First-principles data

With TASK on r²SCAN geometries, we obtain for Cl-substituted ZnSe (F-43m, Se-site dopant fraction 6.25%, dopant concentration 1.4×10²¹ cm⁻³) (periodic dopants in charge state q = 0, undoped lattice parameters from r2SCAN, w/o SOC) (remark: not checked against measurements) a Fermi velocity relative to that of the undoped band, corrected for supercell zone folding of 0.98, a spectral weight of the band crossing E_F after unfolding of 89 %, a Cl character of the band at the Fermi surface of 4.2 % and a projection of the pristine host band onto the atom the dopant replaces, at the Fermi surface of 2.7 %.
Calculations on BP (F-43m) with Si on 1.56% of the P sites (6.7×10²⁰ cm⁻³) (periodic array of neutral dopants, at the undoped r2SCAN lattice, no spin-orbit coupling) with DFT (r2SCAN) (remark: not checked against measurements) yield a Fermi velocity relative to that of the undoped band, corrected for supercell zone folding of 0.95, a spectral weight of the band crossing E_F after unfolding of 89 %, a Si character of the band at the Fermi surface of 3.2 % and a projection of the pristine host band onto the atom the dopant replaces, at the Fermi surface of 0.9 %.
With TASK on r²SCAN geometries, we obtain for Zn2SnO4 (P4122) with Sb on 3.12% of the Zn sites (7.7×10²⁰ cm⁻³) (periodic array of neutral dopants, site beside 4 O, at the undoped r2SCAN lattice, site symmetry 2, no spin-orbit coupling) (remark: not checked against measurements) a Fermi velocity relative to that of the undoped band, corrected for supercell zone folding of 0.91, a spectral weight of the band crossing E_F after unfolding of 88 %, a Sb character of the band at the Fermi surface of 2.6 % and a projection of the pristine host band onto the atom the dopant replaces, at the Fermi surface of 1.0 %.
Calculations on rutile GeO2 (P42/mnm) with Ti on 4.17% of the Ge sites (1.5×10²¹ cm⁻³) (periodic array of neutral dopants, at the undoped r2SCAN lattice, no spin-orbit coupling) with DFT (r2SCAN) (remark: not checked against measurements) yield a doped-to-undoped conduction band velocity ratio at the filling level for one electron per dopant, corrected for supercell band folding of 0.95, a retained spectral weight (unfolded conduction band, at the level for 1 electron/dopant) of 94 %, a proportion of conduction-band wavefunction weight on Ti sites at E_F assuming one electron per dopant of 1.2 % and a fraction of the conduction band on the replaced host atom prior to doping, at the filling level for one electron per dopant of 2.3 %.
With DFT (r2SCAN), we obtain for InSb (F-43m) with Bi on 3.12% of the Sb sites (4.5×10²⁰ cm⁻³) (periodic array of neutral dopants, at the undoped r2SCAN+rVV10 lattice, no spin-orbit coupling) (remark: not checked against measurements) a doped-to-undoped conduction band velocity ratio at the filling level for one electron per dopant, corrected for supercell band folding of 1.01, a retained spectral weight (unfolded conduction band, at the level for 1 electron/dopant) of 99 %, a proportion of conduction-band wavefunction weight on Bi sites at E_F assuming one electron per dopant of 1.4 % and a fraction of the conduction band on the replaced host atom prior to doping, at the filling level for one electron per dopant of 1.4 %.
Calculations on Zn2SnO4 (P4122):Mo_Zn 12.5%, 3.1×10²¹ cm⁻³ (dopants: neutral and periodic, site neighbors: 6 O, lattice: undoped r2SCAN, SOC: off) with TASK on r²SCAN geometries (remark: not checked against measurements) yield a Fermi velocity relative to that of the undoped band, corrected for supercell zone folding of 0.89, a spectral weight of the band crossing E_F after unfolding of 92 %, a Mo character of the band at the Fermi surface of 3.8 % and a projection of the pristine host band onto the atom the dopant replaces, at the Fermi surface of 1.6 %.
With TASK on r²SCAN geometries, we obtain for heavily Pb-doped 4H-SiC (P6_3mc) with 2.78% substitution on the Si sublattice (1.3×10²¹ cm⁻³) (periodically repeated neutral dopants, h site coordinated by 4 C, r2SCAN lattice constants of the pristine host, site symmetry 3m, no SOC) (remark: not checked against measurements; another form is close in energy, and other methods may prefer it) a doped-to-undoped conduction band velocity ratio at the filling level for one electron per dopant, corrected for supercell band folding of 0.98, a retained spectral weight (unfolded conduction band, at the level for 1 electron/dopant) of 92 %, a proportion of conduction-band wavefunction weight on Pb sites at E_F assuming one electron per dopant of 2.1 % and a fraction of the conduction band on the replaced host atom prior to doping, at the filling level for one electron per dopant of 1.9 %.
With HSE06 on r²SCAN geometries, we obtain for Zn-substituted AlAs (F-43m, Al-site dopant fraction 6.25%, dopant concentration 1.4×10²¹ cm⁻³) (periodic dopants in charge state q = 0, undoped lattice parameters from r2SCAN, w/o SOC) (remark: not checked against measurements) a Fermi velocity relative to that of the undoped band, corrected for supercell zone folding of 1.02, a spectral weight of the band crossing E_F after unfolding of 78 %, a Zn character of the band at the Fermi surface of 5.0 % and a projection of the pristine host band onto the atom the dopant replaces, at the Fermi surface of 1.1 %.